Computed values

compound	symmetry	case	method	remark	result
YSc2In2N5	R-3m	+1.6% biaxial strain in the (0001) plane, other dimensions held	DFT-PBEsol	-	electron band mass 0.35 m_0
GeHfCSn	R3m	at 3 GPa	DFT-PBEsol	-	density of states within about 0.2 eV of the Fermi energy 0.400 states/eV per atom; mean Fermi velocity ⟨v_F⟩ 7.247 10⁵ m/s
MgCdW₂O₈	P2, monoclinic	-	PET-OMat-S (machine-learned potential)	without LO-TO splitting	ω_max(Γ) 845 cm^-1
WAsI	P-6m2	-	rev-vdW-DF2	-	Fermi-level density of states 0.955 states/eV per atom
Zn6SeS2Te3	P31m	-	r²SCAN+SOC	-	formation enthalpy -0.68 eV per atom
Fe₄CoPt₂Ni	Cm, monoclinic	-	DFT-r2SCAN	-	total magnetic moment per atom 1.85 μB per atom
PbHgZnS₃	P3m1, trigonal	-	DFT-PBEsol	-	theoretical density 6.163 g/cm³; avg. NN distance r_NN 2.483 angstrom; lattice parameter a 4.013 angstrom; lattice parameter c 11.00 angstrom; mean distance between the lead site and the 4 closest atoms 2.812 angstrom
Ag₃Zn₃Ga₂	P6̄m2, hexagonal	-	MACE-MPA-0 (machine-learned potential)	-	frequency of the lowest Γ-point optical mode (negative values denote imaginary frequencies) 49.41 cm^-1
Ba₃ZrTi₂O₉	Pmm2, orthorhombic	-	DFT-r2SCAN	doubtful	reciprocal of the direction-averaged inverse hole effective mass 1.326 m_0
α-Al₂O₃	-	-3.6% biaxial strain in the (0001) plane, other dimensions held	rigid-ion Morse (force field)	-	strain energy 50.42 meV atom⁻¹; mean biaxial stress (tension positive) -29.12 GPa
HfNb2Mo3N6	P-6m2	P-6m2 order with 17% unlike pairs	PET-OMAD-S (machine-learned potential)	-	formation enthalpy -0.93 eV per atom
YHf₂TaO₈	I4̄, tetragonal	-	DFT-PBEsol	doubtful	reciprocal of the direction-averaged inverse hole effective mass 1.811 m_0
LaAuTi₂O₆	P4/mmm, tetragonal	-	r²SCAN+D3(BJ)	doubtful	reciprocal of the direction-averaged inverse hole effective mass 1.350 m_0
LiCaMg₂	P4/mmm, tetragonal	+3.6% biaxial strain in the (001) plane, other dimensions held	DFT-PBE	without LO-TO splitting	ω_max(Γ) 270 cm^-1
MgGeAs₂	Pna2₁, orthorhombic	-	PET-OMat-S (machine-learned potential)	without LO-TO splitting	ω_max(Γ) 282 cm^-1
RuNiZnSn	P4mm, tetragonal	-	DFT-PBEsol	doubtful: it includes the strain energy of another functional's geometry	formation enthalpy -0.08 eV per atom